Calculated properties

hcp-Ru STGB (10-11)[1-210] with Sn solute, one solute per 0.66 nm² of boundary area by RPBE (remark: the same calculation in r2SCAN missed its lab check) => solute binding energy at the most stable site relative to a substitutional site in bulk Ru, negative if bound -0.23 eV
Mn segregant at the N-terminated Ru(0001)/TiN(111) coincidence interface, substituting on the most open Ru site, one solute atom per 1.01 nm², matched at 16:13 surface cells, rotated by 13.9°, TiN strained by 0.3% and 0.3% by r2SCAN (remark: not checked against measurements; an idealized interface, with no sites tried inside the TiN) => segregation energy from substitutional solution in bulk ruthenium (negative when the solute is bound) -0.12 eV